Simulation summary

| Compound | System | Functional | Remark | Lower limit of log_10[R_uptake(W(110))/R_uptake(SiO2)] at 150 °C | Lower limit of log_10[R_uptake(W(110))/R_uptake(SiO2)] at 250 °C | Lower limit of log_10[R_uptake(W(110))/R_uptake(SiO2)] at 350 °C | Upper bound of log_10(r_W(110)/r_SiO2), r = uptake rate, at 150 °C | Upper bound of log_10(r_W(110)/r_SiO2), r = uptake rate, at 250 °C | Upper bound of log_10(r_W(110)/r_SiO2), r = uptake rate, at 350 °C |
|---|---|---|---|---|---|---|---|---|---|
| bare tungsten(110) versus amorphous SiO2, OH coverage 4.1 nm⁻² | initial uptake of HfCl4 after the inhibitor C6H6 (100 Pa; a full layer wherever it stays), precursor at 10 Pa | transition-state theory on rev-vdW-DF2//r2SCAN+rVV10 (no better than guessing on published processes) | this method missed its lab check on sticking probabilities; first steps on ideal surfaces, not a film's selectivity; one patch of a glass that a learned potential made; the limits are for a further step that takes 1 s or no time; the slab has a lower form; this approach missed its lab check on selectivity; uptake on W(110) is rough | -14.5 | -14.7 | -14.6 | -2.5 | -2.6 | -2.2 |